cubic TiCo5 (space group #216), +0.75% biaxial strain in the (001) plane | PBEsol+DMFT | maximum long-time d-shell magnetic moment in the paramagnetic phase: 1.309 μ_B | maximum equal-time d-shell moment: 1.754 μ_B | mass enhancement factor: 2.447
rhombohedral PbZnSSe (space group #160), at 1 GPa | rev-vdW-DF2 | atomic volume: 27 Å3/atom
hexagonal ZrCo6Si6 (space group #191), +2.25% shear strain between [1-100] and [0001] | DFT-r2SCAN | mean nearest-neighbor separation: 2.334 Å | minimum first-shell distance around Zr: 2.572 Å | maximum first-shell Zr–neighbour separation r_max: 3.103 Å
rhombohedral perovskite LaCuO3 | PBEsol+D3(BJ) | density of states N(E) averaged over approximately EF ± 0.2 eV: 0.265 states/eV per atom